Calculated properties

hydroxylated (111) facet of bixbyite-structured In2O3 with 3.4 bridged OH groups/nm², band of the Hf-O stretch of OH bonded to Hf and In (mixed with the In-O stretch of OH bonded to Hf and In; skeletal bend at In bonded to six O; one mode per cell) at the reacting site after the step O-H* + HfCl4 → O-HfCl3* + HCl, 1.8 nm² cell by PBEsol (remark: the product may have lower forms) -> mean internuclear distance r of the bonds taking part in the stretch 2.116 Å